Calculated properties

At the PBEsol level, Ca2Zn2SiGe (No. 187) shows a resistivity times mean free path, ρλ (in the basal plane) of 67.74 10⁻¹⁶ Ω m², a resistivity times mean free path, ρλ (along c) of 75.86 10⁻¹⁶ Ω m², a Poisson's ratio (Hill average) of 0.190, a longitudinal speed of sound in a polycrystal of 5.282 km/s, a transverse speed of sound in a polycrystal of 3.267 km/s and an elastic Debye temperature of 390.9 K.